First-principles data

Q: What does rev-vdW-DF2 give for N absorbed interstitially just beneath the RuAl(110) surface with Al/Ru termination (least strongly bound atom of the N adlayer (5.3 nm⁻², 4 per cell), lowest-energy site at a depth of up to 2.15 Å, other adatoms remaining on the surface) (remark: this method missed its lab check on pure metals)?
A: The E − E(N on surface) is 0.79 eV.